At the r²SCAN+rVV10 level, Ce-doped polar orthorhombic ZrO2 (Pca2₁) with Ce on 18.8% of cation sites (σ = 0, Zr26Ce6O64 SQS (one configuration), monodomain, direction 1 = longest axis, direction 3 = +P defined from the fluorite structure) (remark: not checked against measurements) shows an elastic constant C44 of 77 GPa, an elastic constant C55 of 70 GPa and an elastic constant C66 of 100 GPa.
According to r²SCAN+rVV10, polar orthorhombic (space group No. 29, Pca2_1) HfO2 containing V on 12.5% of cation sites and compensating cation-site vacancies on 3.12% of cation sites (σ = 0, Hf27V4O64 SQS (one configuration), monodomain, direction 1 = longest axis, direction 3 = +P defined from the fluorite structure) (remark: not checked against measurements) has an elastic constant C44 of 74 GPa, an elastic constant C55 of 57 GPa and an elastic constant C66 of 93 GPa.
At the HSE06 level, polar orthorhombic (Pca21) HfO2 with Y on 12.5% of the cation sites and compensating vacancies on 3.12% of the O sites, with the dopants clustered on neighbouring sites (stress-free, Hf28Y4O62 cell, single domain, axis 1 the long one and 3 along the polarization as counted from fluorite) (remark: not checked against measurements) shows an elastic constant C44 of 77 GPa, an elastic constant C55 of 59 GPa and an elastic constant C66 of 99 GPa.
At the LDA level, Hf0.5Zr0.5O2 (polar orthorhombic Pca2₁) doped with Sr on 3.12% of the cation sublattice and charge-balanced by vacancies on 1.56% of O sites ((001) film, -3% biaxial strain, Zr16Hf15SrO63 SQS cell, single domain, axis 1 = long axis, axis 3 ∥ P (fluorite reference)) (remark: not checked against measurements) shows an elastic constant C44 of 91 GPa, an elastic constant C55 of 100 GPa and an elastic constant C66 of 142 GPa.